Calculated properties

1. Ba2LaAg6, thin (10-10)-oriented layer, t_film ≈ 7 Å, surface ∥ parent {11-20}_hex, Cd replacing the outermost Ag: PBEsol (remark: doubtful) near-Fermi-level density of states (DOS, window half-width ≈ 0.2 eV) 0.945 states/eV per atom